Computed values

hexagonal LiO(11-20) covered by cubic ZnS(110) was studied in r2SCAN+rVV10, where its interface separation energy equals 0.79 J/m2, its minimum interfacial distance equals 2.10 angstrom and its interface dipole barrier equals 1.27 eV.
Within r2SCAN+rVV10, hexagonal AlN(11-20) covered by monoclinic HfS3(001) is found to have an interface separation energy of 0.39 J/m2, a minimum interfacial distance of 2.79 angstrom and an interface dipole barrier of -0.68 eV.
the AlSb/In0.5625Ga0.4375As0.375Sb0.625 heterojunction on GaSb(001) was studied in HSE06 with spin–orbit coupling, where its CBM of In0.5625Ga0.4375As0.375Sb0.625 relative to AlSb equals -0.925 eV, its VBM of AlSb relative to In0.5625Ga0.4375As0.375Sb0.625 equals -0.302 eV, its calculated band gap of AlSb equals 1.456 eV and its calculated band gap of In0.5625Ga0.4375As0.375Sb0.625 equals 0.229 eV.
cubic NdSe(100) on top of cubic Rb2O(100) was studied in r2SCAN+rVV10 with HSE06 band edges (remark: this method failed a lab check: a barrier's change between two metals on one substrate; 4f levels left out), where its Schottky barrier to the conduction band equals 2.07 eV and its Schottky barrier to the valence band equals 0.67 eV.
cubic BP(110) covered by cubic BaMoO3(110) was studied in r2SCAN+rVV10 (remark: this method failed a lab check: work of separation), where its interface separation energy equals 1.66 J/m2.
cubic BeTe(110) covered by tetragonal ZnGeAs2(110) was studied in HSE06 (remark: not checked against measurements), where its VBM of ZnGeAs2 relative to BeTe equals 0.28 eV and its CBM of ZnGeAs2 relative to BeTe equals -1.05 eV.
Within r2SCAN+rVV10, the Pt(111)/SrO-terminated cubic perovskite-structured SrTiO3(001) interface is found to have an equilibrium interfacial distance d0 of 2.42 angstrom.
rhombohedral KTbS2(10-14) covered by tetragonal CuInTe2(110) was studied in r2SCAN+rVV10 with HSE06 band edges (remark: 4f levels left out), where its VBM of CuInTe2 relative to KTbS2 equals 1.70 eV and its CBM of CuInTe2 relative to KTbS2 equals -0.61 eV.
the a-Ga0.9In0.1O1.5/4H-SiC interface was studied in dielectric-dependent PBE0 (remark: a learned potential made the glass), where its calculated band-gap energy of the gate insulator equals 4.326 eV.
Within r2SCAN+rVV10, tetragonal MgF2(100) covered by orthorhombic Sb2S3(100) is found to have an interface separation energy of 0.20 J/m2, a minimum interfacial distance of 2.82 angstrom and an interface dipole barrier of -0.71 eV.
Within r2SCAN, crystalline W3Au on an a-ZrO2 substrate, with 4.5 O/nm² at the interface (remark: a learned potential made the glass; this method failed its lab check) is found to have an effective workfunction Φ_eff of 4.414 eV.
Within r2SCAN, NiAl on 6H-SiC(000-1) is found to have an interface energy of 2.10 J/m2.
tetragonal ZnSiAs2(101) covered by cubic CdS(110) was studied in r2SCAN+rVV10 with HSE06 band edges, where its VBM of CdS relative to ZnSiAs2 equals -1.25 eV and its CBM of CdS relative to ZnSiAs2 equals -0.83 eV.
the Si0.53125Ge0.34375Sn0.125/Ge heterojunction on Ge(001) was studied in HSE06 with spin–orbit coupling, where its VBM of Si0.53125Ge0.34375Sn0.125 relative to Ge equals -0.235 eV and its calculated band gap of Ge equals 0.716 eV.
Within r2SCAN+rVV10, I4/mmm NbGa3(101) on P63mc ZnS(10-10) [4H polytype] (remark: this method failed a lab check: work of separation) is found to have an interface separation energy of 1.24 J/m2.
Within r2SCAN, the HfSi2–GaP(110) interface is found to have an interface energy of 0.74 J/m2.
Within r2SCAN with HSE06 band edges, the TaB–BeTe(001) interface (remark: this method failed its lab check) is found to have a Schottky barrier to the conduction band of 1.86 eV and a Schottky barrier to the valence band of 0.55 eV.
Within r2SCAN+rVV10, R-3 MgPdF6(01-12) on P2/c ScTaO4(010) is found to have an interface separation energy of 0.86 J/m2, a minimum interfacial distance of 2.11 angstrom and an interface dipole barrier of 1.48 eV.
Within r2SCAN+rVV10 with HSE06 band edges, hexagonal WN(10-10) on top of triclinic HfZrO4(110) [baddeleyite (110)] (remark: this method failed a lab check: a barrier's change between two metals on one substrate) is found to have a Schottky barrier to the conduction band of 1.88 eV and a Schottky barrier to the valence band of 3.49 eV.
Within r2SCAN, amorphous SiO2/largely crystalline HfO2 with an oxide layer of Sr (remark: a learned potential made the glass) is found to have a threshold-voltage change (ΔVTH) of -1.185 V, a thickness increase of 2.494 angstrom and an E_form per cation w.r.t. crystalline oxide of -1.095 eV.
ScB2 on ZnO(10-10) was studied in r2SCAN, where its interface energy equals -3.31 J/m2.
the Nb5Sb4–CdSe(0001) interface was studied in r2SCAN, where its interface energy equals 0.52 J/m2.
Fd-3m Si(110) on I-42d CuInS2(110) was studied in r2SCAN+rVV10 with HSE06 band edges (remark: this method missed its lab check), where its CBM of Si relative to CuInS2 equals 0.35 eV.
Within r2SCAN+rVV10, orthorhombic Ag3Sn(001) covered by hexagonal Ti3Al(10-10) is found to have an interface separation energy of 3.15 J/m2, a minimum interfacial distance of 2.82 angstrom and a contact potential Vc of 0.06 eV.